Calculated properties

Crystal, Space group, System, Theory, Result, expt.
Ti3Ni3Si2Ge, P-6, -, DFT-r2SCAN, heat of formation -0.78 eV/atom, -
R-Nb2O5, C2/m, (010)-plane biaxial strain: -1%, DFT-PBEsol, electron band mass 0.54 m_0, unstrained Nb2O5 (phase not stated): electron mass 3 m_e (density-of-states)